{"compound": "orthorhombic Ta2NaKO6", "space_group": "Amm2", "system": "+4.5% biaxial strain in the (001) plane, other dimensions held", "method": "HSE06@PBE", "calculated band gap [eV]": 3.96}
{"compound": "orthorhombic HgSn2PbTe4", "space_group": "Cmmm", "method": "LDA", "density of states within about 0.2 eV of the Fermi level [states/eV per atom]": 0.267}
{"compound": "AlTa2Nb4", "space_group": "C2/m", "method": "PBEsol", "volume [Å³ per atom]": 17.3}
{"compound": "hexagonal Pd2YSb", "space_group": "P63/mmc", "method": "HSE06", "calculated band gap [eV]": 0.00}
{"compound": "BaSrLa2N2O2", "space_group": "R3m", "system": "R3m order with 10% unlike pairs", "method": "optB88-vdW", "remark": "doubtful: it includes the strain energy of another functional's geometry", "energy relative to the R3m order with 40% unlike pairs [meV/atom]": 53.29}
{"compound": "orthorhombic Ni2Pd6Fe", "space_group": "Fmmm", "system": "+2.4% biaxial strain in the (001) plane", "method": "PBEsol", "net magnetic moment [μB per atom]": 0.72}
{"compound": "C22H12O4", "space_group": "P-1", "method": "rVV10", "hole mass (harmonic mean over directions) [m_e]": 8.016}
{"compound": "tetragonal Ru5CrSi4", "space_group": "P4/mmm", "method": "PBEsol", "remark": "not the ground state", "lowest optical phonon at the zone centre (negative if imaginary) [cm⁻¹]": 68.49}
{"compound": "Ca2CN2H2", "space_group": "P-3m1", "system": "on the lattice of Sr2CN2H2", "method": "rev-vdW-DF2", "hole mass (harmonic mean over directions) [m_e]": 1.427}
{"compound": "orthorhombic Cu5AuAg2", "space_group": "Immm", "method": "MACE-MPA-0 (machine-learned potential)", "volume [Å³ per atom]": 14.3}
{"compound": "TiTa2C", "space_group": "Cmmm", "system": "on the lattice of ZrTa2C", "method": "SG4", "density of states within about 0.2 eV of the Fermi level [states/eV per atom]": 0.658, "mean Fermi velocity [10⁵ m/s]": 2.994}
{"compound": "tetragonal Ni4Cr", "space_group": "I4/m", "method": "PBEsol", "formation energy [eV per atom]": -0.03}
{"compound": "cubic Laves phase Co2Y", "method": "PBEsol+DMFT", "largest lasting moment of a d shell in the paramagnet [μB]": 0.334, "largest instantaneous moment of a d shell [μB]": 1.482, "mass enhancement of the quasiparticles": 1.617}
{"compound": "rhombohedral TiRe3S4Te4", "space_group": "R3m", "method": "PBEsol+DMFT", "largest lasting moment of a d shell in the paramagnet [μB]": 0.129, "largest instantaneous moment of a d shell [μB]": 1.558, "mass enhancement of the quasiparticles": 1.031}
{"compound": "orthorhombic V4O9", "space_group": "Pnma", "system": "+0.5% uniaxial strain along [010]", "method": "PBEsol", "density of states within about 0.4 eV of the Fermi level [states/eV per atom]": 0.321, "spin polarisation near the Fermi level [%]": 51.17, "largest spin moment on one atom [μB]": 0.769, "energy relative to the unstrained cell [meV/atom]": 0.219, "uniaxial stress, positive in tension [GPa]": 1.284}
{"compound": "tetragonal PtFe7", "space_group": "I4/mmm", "method": "SevenNet-0 (machine-learned potential)", "volume [Å³ per atom]": 12.5}